Computed values

the F4MgMn(001) surface in C2/c, #15 (7.3 Å film) was studied in vdW-DF2 (remark: doubtful: it includes the strain energy of another functional's geometry), where its surface energy equals 0.61 J/m2.
the Ir3MgNb2(110) surface in P4/mmm, #123 (6.2 Å film) was studied in r²SCAN+SOC (remark: doubtful: it includes the strain energy of another functional's geometry), where its surface energy equals 2.30 J/m2.
Within DFT-PBEsol, the chalcopyrite CdSb2Sn(110) surface (18.4 Å film) is found to have a surface energy of 0.47 J/m2.
Within PET-OMat-S (machine-learned potential), the FePt2Zr5(100) surface in Pbam, #55 (3.6 Å film) is found to have a surface energy of 1.30 J/m2.
Within HISS, the (001) surface of Pd8AuIn2 in Immm (6.0 Å film) (remark: doubtful: it includes the strain energy of another functional's geometry) is found to have a surface energy of 1.48 J/m2.
the InLaMgZn(110) surface in F-43m, #216 (7.7 Å film) was studied in DFT-r2SCAN, where its surface energy equals 0.81 J/m2.
the AlO3Si(10-10) surface in P-31m, #162 (8.2 Å film) was studied in vdW-DF3-opt2 (remark: doubtful: it includes the strain energy of another functional's geometry), where its surface energy equals 1.57 J/m2.
the AsAuSr(11-20) surface in P-6m2, #187 (4.4 Å film) was studied in DFT-r2SCAN, where its surface energy equals 0.82 J/m2.